Task: estimate the DFT-r2SCAN result for Zr2Al3C4 (space group P6_3/mmc, No. 194) (sheared by +3% between the [0001] and [11-20] axes).
Answer: density of electronic states g(E) within roughly 0.4 eV on either side of the Fermi level 0.105 states/eV per atom, strain energy 5.909 meV/atom and stress in shear 5.282 GPa

Task: estimate the DFT-r2SCAN result for MnFeCo2Pt2Ni2 (space group P4/mmm) (+2.4% biaxial strain in the (001) plane, other dimensions held).
Answer: density of electronic states g(E) within roughly 0.4 eV on either side of the Fermi level 0.721 states/eV per atom, degree of spin polarisation around EF -53.38 % and largest atomic spin magnetic moment 3.786 μB

Q: What does DFT-PBE give for HfZr7N8 (space group C2/m) (-2.25% biaxial strain in the (001) plane, other dimensions held)?
A: The density of electronic states g(E) within roughly 0.4 eV on either side of the Fermi level is 0.294 states/eV per atom.

Task: estimate the GFN1-xTB (tight binding) result for Nb2SSe3 (space group P-6m2) (+0.5% biaxial strain in the (0001) plane).
Answer: density of electronic states g(E) within roughly 0.4 eV on either side of the Fermi level 1.061 states/eV per atom, strain energy 0.486 meV/atom and mean in-plane stress σ∥ (positive = tensile) 0.496 GPa

Q: What does DFT-PBE give for ordered Ta0.25Nb0.75Se2 (space group P2/m, No. 10) ([100] axis strained by +1.5%, remaining dimensions unchanged)?
A: The density of electronic states g(E) within roughly 0.4 eV on either side of the Fermi level is 0.636 states/eV per atom.

Task: estimate the DFT-r2SCAN result for Mn2FeTe3 (space group R32, No. 155) (-1.5% (0001) biaxial strain).
Answer: density of electronic states g(E) within roughly 0.4 eV on either side of the Fermi level 0.672 states/eV per atom, degree of spin polarisation around EF -19.84 % and largest atomic spin magnetic moment 4.040 μB

Task: estimate the DFT-PBE result for La2Mn3Ir3Ge4 (space group P2/m).
Answer: density of electronic states g(E) within roughly 0.4 eV on either side of the Fermi level 0.625 states/eV per atom, degree of spin polarisation around EF -43.11 % and largest atomic spin magnetic moment 2.537 μB

Task: estimate the rSCAN result for TaWSe4 (space group P-3m1, No. 164).
Answer: density of electronic states g(E) within roughly 0.4 eV on either side of the Fermi level 0.328 states/eV per atom

Task: estimate the DFT-PBE result for La2NiIn5Ga5 (space group I-4m2) (-0.8% biaxial strain in the (001) plane).
Answer: density of electronic states g(E) within roughly 0.4 eV on either side of the Fermi level 0.392 states/eV per atom, strain energy 1.130 meV/atom and mean in-plane stress σ∥ (positive = tensile) -0.831 GPa

Q: What does DFT-PBEsol give for Co2Ni2SiGe (space group Pm, No. 6) (-0.75% uniaxial deformation along [001])?
A: The density of electronic states g(E) within roughly 0.4 eV on either side of the Fermi level is 0.746 states/eV per atom, the strain energy is 0.430 meV/atom and the σ_uniaxial (tensile > 0) is -1.784 GPa.

Q: What does DFT (LDA) give for CoFe (space group P2_1/m, No. 11)?
A: The density of electronic states g(E) within roughly 0.4 eV on either side of the Fermi level is 0.857 states/eV per atom, the degree of spin polarisation around EF is -62.97 % and the largest atomic spin magnetic moment is 2.699 μB.
When CoFe (ordered CsCl type, Pm-3m) is measured, the ordered moment is 3.05 μB (for Fe, approximate).

Task: estimate the DFT (LDA) result for AlCo6P4 (space group P-6m2, No. 187).
Answer: density of electronic states g(E) within roughly 0.4 eV on either side of the Fermi level 0.601 states/eV per atom

Q: What does optB88-vdW give for FeCo6Ni5 (space group P3m1, No. 156)?
A: The density of electronic states g(E) within roughly 0.4 eV on either side of the Fermi level is 1.119 states/eV per atom, the degree of spin polarisation around EF is -56.48 % and the largest atomic spin magnetic moment is 2.451 μB.

Q: What does DFT-PBE give for Zr10CrSb5 (space group I422, No. 97)?
A: The density of electronic states g(E) within roughly 0.4 eV on either side of the Fermi level is 0.835 states/eV per atom.

Task: estimate the PBE+D3(BJ) result for WMo2TaTe8 (space group Pm, No. 6).
Answer: density of electronic states g(E) within roughly 0.4 eV on either side of the Fermi level 0.336 states/eV per atom

Q: What does DFT-PBE give for NbO2 (niobium(IV) oxide) (space group Pbca, No. 61) (-2% (001) biaxial strain)?
A: The density of electronic states g(E) within roughly 0.4 eV on either side of the Fermi level is 0.536 states/eV per atom, the strain energy is 12.76 meV/atom and the mean in-plane stress σ∥ (positive = tensile) is -9.129 GPa.